{"formula": "monoclinic LaAsO", "sg": "#12", "xc": "r2SCAN meta-GGA", "formation energy [eV per atom]": -2.36}
{"formula": "monoclinic Pb2HfTiO6", "sg": "#14", "xc": "r2SCAN meta-GGA", "formation energy [eV per atom]": -2.63}
{"formula": "tetragonal AgCuZnAlSe4", "sg": "#82", "xc": "r²SCAN+rVV10", "formation energy [eV per atom]": -0.56}
{"formula": "CuMg2AlTe4", "sg": "I-42m", "xc": "r²SCAN+rVV10", "formation energy [eV per atom]": -0.69}
{"formula": "Pd5Zn5Sb", "sg": "P3m1", "xc": "r²SCAN+rVV10", "formation energy [eV per atom]": -0.51}
{"formula": "TiTa2", "sg": "P-3m1", "xc": "r²SCAN+D4", "formation energy [eV per atom]": 0.05}
{"formula": "monoclinic Rb2HgZn2GeTe6", "sg": "#15", "xc": "r2SCAN meta-GGA", "formation energy [eV per atom]": -0.61}
{"formula": "tetragonal CuGaGe2P4", "sg": "#121", "xc": "HSE06 hybrid DFT", "formation energy [eV per atom]": -0.23}